As measured, Sn3N4 (γ, spinel, Fd-3m) has a bulk modulus of 149 GPa (equation of state). According to DFT-LDA, beta-tin nitride has a bulk modulus of 130 GPa. According to SevenNet-0+D3(BJ) (machine-learned potential), ZrAl2PbO6 [P4/mmm, No. 123] has a bulk modulus of 210 GPa. According to r²SCAN+rVV10, CsCl-type RhMn has a bulk modulus of 192 GPa. According to MACE-MPA-0 (machine-learned potential), Al2Ga3InSb6 [P3m1, No. 156] has a bulk modulus of 48 GPa.